Calculated properties

harmonic transition-state theory on rev-vdW-DF2 gives the reaction MoCp2* + O* → Mo(cyclo[CCHCHCHCH])(Cp)* + OH* on Mo(111) (remark: this method missed its lab check on barriers; an adsorbate's ring lies on the surface, and has nearly left its metal) a 300 °C reverse rate constant per site at unit coverages, log10(k/s⁻¹) of 6.6. B3LYP-D4/C-PCM gives the aqueous Al–O cleavage intermediate of AlCl2(H2O)-OAl(OH)2(H2O) (cluster model for Al2O3) with HF as the attacking reagent (3 further explicit waters, etchant at 1 mol/L, a path on which the metal first binds the new group; at this point: with the bond whole and a new group other than water on the metal) an aluminum–oxygen separation along the bond to the leaving group of 1.921 Å, an aluminum–fluorine distance in the new bond of 1.757 Å and an angle between the newly bound group and the leaving group at the reaction center of 89 deg. rev-vdW-DF2 predicts that an ordered monolayer of the carboxylic acid C9H18O2 (R-COOH → RCOO* + ½ H2, R = octyl) on clean aluminum (111) surface (coverage 4.84 molecules nm⁻², 1 per surface cell) (remark: this kind of calculation missed its lab check; such changes were mostly too negative; a thicker slab binds a little more weakly) has a WF shift vs. uncoated substrate of -1.91 eV. harmonic transition-state theory on optB88-vdW//rev-vdW-DF2 gives the reaction Si2H6* → 2 SiH3* on Rh(111) precovered with 2.5 Me-amd per nm² (1.57 nm² cell, Me-amd: N,N'-dimethylacetamidinate) (remark: the same calculation in rev-vdW-DF2 missed its lab check on clean surfaces' barriers; it may split as it lands; the path may rise further; only an estimate, as no saddle converged; further bonds break past the saddle) a log10(k_f/s⁻¹) at 200 °C of 11.4, a log10(k_f/s⁻¹) at 300 °C of 11.4 and a log10(k_f/s⁻¹) at 400 °C of 11.4. DD-PBE0 on HSE06 geometries gives a defect pair of a N-on-O substitution and a Ca-on-Y substitution (N(O)–Ca(Y)) in cubic Y2O3 (charge +2, spin 1, on the Y site with 6 O at a mean 2.28 Å, about C1 symmetry, nucleus: Ca with 5 O at 2.22 to 2.39 Å and 1 N at 2.45 Å, part of the defect, 2.45 Å from the atom with the most spin) a ⁴³Ca quadrupolar coupling constant C_Q of -6.17 MHz and a Voronoi atomic spin population ρ of 0.021 electrons. r2SCAN on HSE06 geometries predicts that a defect pair of the H interstitial and a S-on-N substitution (H(i)–S(N)) in BN (space group F-43m) (charge +1, spin 1/2, about Cs symmetry, nucleus: B with 4 N at 1.53 to 1.59 Å, 2.21 Å from the atom with the most spin, mean of 2 alike) (remark: this charge is never the stable one; in a test radical the isotropic part was over 25% off the all-electron value) has an a_iso(¹¹B) of 13.8 MHz and a b(¹¹B) (A∥ = a + 2b) of 1.01 MHz. r2SCAN+rVV10 predicts that tricarbonyl(1,3-cyclohexadiene)ruthenium adsorbed on bare Cu(111) (molecular adsorption, coverage 1.14 nm⁻²) (remark: partly dissociated, with a bond stretched by over 18%; at best metastable, as a reacted form is lower in r2SCAN+rVV10) has a substrate deformation energy E_def,sub of 0.28 eV, a distortion energy of the adsorbate, E_dist,ads of 2.86 eV and an interaction energy of the deformed adsorbate and surface of -4.56 eV. transition-state theory on HSE06-D3(BJ)//r2SCAN+rVV10 gives the reaction Sn (second layer) + Ge (top layer) → Sn (top layer) + Ge (second layer) (direct exchange between the top two layers; the two bonded atoms swap places directly, with no adatom or vacancy to help) on chlorine-terminated Ge(001)-2×1 surface (surface supercell of 2.56 nm²) (remark: not checked against measurements; a structure isn't fully relaxed; its electronic state is in doubt) a log10 of the rate constant in s⁻¹ at 300 °C of -8.1, a log10 of the rate constant in s⁻¹ at 400 °C of -4.8 and a log10 of the rate constant in s⁻¹ at 500 °C of -2.3. rev-vdW-DF2 predicts that Al(N(CH3)2)(Me-amd) adsorbed on Al/Cu-terminated θ-CuAl2(101) (Me-amd: N,N'-dimethylacetamidinate) has a q_ads (Bader) of 0.43 e, a ΔΦ (after minus before adsorption) at one adsorbate per 1.88 nm² of -1.09 eV and a maximum harmonic vibrational wavenumber of the adsorbate of 3055 cm^-1. PBEsol predicts that a 6-atom Pd cluster on monolayer 1T-HfS2 (lowest form found, unreacted with the surface) (remark: the same calculation in r2SCAN+rVV10 missed its lab check; a larger cell may hold a lower, longer shape) has an E_b/n relative to isolated adatoms (positive = attractive) of -0.37 eV, a detachment energy of one atom to an isolated adatom of -0.63 eV, a formation energy per metal atom (reference: bulk metal) of 0.78 eV, an E_b/n relative to isolated gas-phase atoms (positive = bound) of 3.67 eV and an energy to split into supported clusters of 3 and 3 atoms of -0.67 eV. HSE06 predicts that the B interstitial (B(i)) in 3R-MoS2 (space group R3m) (remark: a lower state may be missing; a charge may not be stable; this method missed its lab check) has a charge-state transition level (-/2-) referenced to the VBM of 1.28 eV and a charge-state transition level (-/2-) under the CBM of 0.01 eV. r2SCAN+rVV10 gives a surface Hf atom (bonded to 6 O and H; 1.4 Å below the adsorbate-free surface's top heavy atom) beside intact adsorbed SiHMe3 on pristine monoclinic HfO2(-111) (0.76 nm⁻² coverage) a minimum Hf–O bond length of 2.05 Å, a largest bonded Hf–O distance of 2.17 Å and a hafnium–hydrogen bond length of 2.16 Å. r2SCAN+rVV10 predicts that a bilayer of SnSSe (S-Sn-Se from the bottom) on HfSe2 in AbC AbC stacking (sites lettered from the bottom, anions in capitals, strained to a common lattice) (remark: not checked against measurements) has a calculated band gap of 0.57 eV. harmonic transition-state theory on optB88-vdW//rev-vdW-DF2 predicts that the elementary step (CH3)2NNH2* → CH3N(CH2)NH2* + H* on O-covered Ru(0001) with 9.8 preadsorbed O atoms per nm² (A = 1.02 nm²) (remark: the same calculation in rev-vdW-DF2 missed its lab check on clean surfaces' barriers; may be too fast, as any rise to the separated fragments isn't counted) has a log10(k_f/s⁻¹) at 200 °C of 2.7, a log10(k_f/s⁻¹) at 300 °C of 4.6 and a log10(k_f/s⁻¹) at 400 °C of 6.0. rev-vdW-DF2 gives the band of the antisymmetric Si-C stretch of CH3 bonded to Si (mixed with the rock of CH3 bonded to Si; 2 modes per cell) at the reacting site after the step SiMe3(NMe2) → SiMe3* + NMe2* on adsorbate-free monoclinic ZrO2(-111) (simulation cell of 1.3 nm²) (remark: such values missed their lab check in r2SCAN+rVV10; the product may have lower forms) an intensity-weighted ⟨ν̃_harm⟩ of 664 cm^-1. rev-vdW-DF2 predicts that the surface reaction AlH* ⟶ Al* + H* on the Al/Ru-terminated RuAl(110) slab has an Al-H separation at the saddle point for the dissociating bond of 2.25 Å, a rigid-slab imaginary frequency at the first-order saddle point, given as a positive number of 377 cm^-1 and a net adsorbate charge at the transition state from Bader analysis of 0.82 e. DD-RSH-CAM gives a Fe-on-Mg substitution (Fe(Mg)) in ordered Mg0.5Zn0.5O (space group Pmc21) (alloy with an ordered atomic arrangement) a nearest-neighbour Fe–O distance, charge state +1 of 1.89 Å, an off-centre displacement of the Fe atom at charge +1 of 0.01 Å, a nearest-neighbour Fe–O distance, charge state 0 of 2.00 Å and an off-centre displacement of the Fe atom at charge 0 of 0.04 Å. rev-vdW-DF2 gives S in place of one Ni atom 3.3 Å below the Ni/Si-terminated NiSi(010) surface (axes b < a < c) (remark: this method missed its lab check on pure metals) a substitutional formation energy (S from H2S(g) − H2(g), Ni to ferromagnetic solid Ni) of 2.85 eV and a ΔE_seg (this site minus the equivalent site at 5.0 Å depth) of -0.23 eV. PBEsol predicts that a free-standing [111] NW (diameter 0.47 nm) of Ni (space group Fm-3m) (10 atoms in one repeat length) (remark: not checked against measurements) has an excess energy with respect to bulk at 0 K of 1.585 eV/atom and a (E − E_bulk)/A at 0 K (A the nominal surface area) of 2.87 J/m2. r2SCAN-D4/SMD//B3LYP-D4 predicts that the aqueous cleavage of the Si-Br bond of Si(SiH3)3-Br (a cluster model of silicon after a halogen's etch) by water (2 further explicit waters, in pure water, associative path) (remark: this method missed its lab check; no saddle was found, so a constrained structure stands in for it) has a ΔG_TS1 relative to the sum of the isolated reactants (Si–O bond making, T = 25 °C) of 26.8 kJ/mol. r2SCAN with semicore states predicts that a Ga atom (bonded to 4 O at 1.79 to 1.89 Å) in amorphous In-Ga-Zn-O (In:Ga:Zn = 1:3:6) (melt-quench model no. 6, without defects) (remark: such values missed their lab check; a learned potential made the glass) has a ⁷¹Ga quadrupolar coupling constant C_Q of 18.5 MHz. LC-ωPBE-D3(BJ)/SMD//B3LYP-D4 gives the aqueous cleavage of the Zr-O bond of Zr(OH)F2-OZr(OH)3 (a cluster model of ZrO2) by HF with H3O⁺ (3 further explicit waters, etchant at 1 mol/L, its parts already together, a path on which the metal first binds the new group) (remark: this method missed its lab check; includes the metal's uptake of water; the metal may hold too few waters; forms with a further bridge, which can be much lower, were left out) a ΔG of the product complex vs. separated reactants (25 °C) of -159.0 kJ/mol. r2SCAN+rVV10 gives the reaction O-H* + TiCl4 → O-TiCl3* + HCl (first ligand exchange) on TiN(111) surface with every next-layer N site taken by O and H bound to one O in three (surface supercell of 0.93 nm²) (remark: a structure isn't fully relaxed) a ZPE shift of the forward reaction barrier, from the adsorbed state of -0.11 eV, a ΔZPE of the transition state relative to the separated reactants of -0.10 eV and a zero-point correction to ΔE_rxn, from the separated reactants to the separated products of -0.14 eV. ωB97M-V/SMD//B3LYP-D4 predicts that the aqueous cleavage of the Ta-O bond of TaO(OH)2-OTaO(OH)2 (a cluster model of Ta2O5) by H3PO4 (3 further explicit waters, etchant at 1 mol/L, a path on which the metal first binds the new group) (remark: this method missed its lab check; the change with temperature is unreliable; the metal has fewer neighbors than in many solids, so may react far more easily than its film; the metal may hold too few waters; ωB97M-V's barriers on metals are below measured ones; forms with a further bridge, which can be much lower, were left out) has an activation free energy at 80 °C (largest rise from the reactants or any earlier minimum) of 61.9 kJ/mol, a log10 of the per-bond transition state theory rate in s⁻¹ at 80 °C in 1 M etchant of 3.7, an activation free energy at 160 °C (largest rise from the reactants or any earlier minimum) of 64.3 kJ/mol and a log10 of the per-bond transition state theory rate in s⁻¹ at 160 °C in 1 M etchant of 5.2.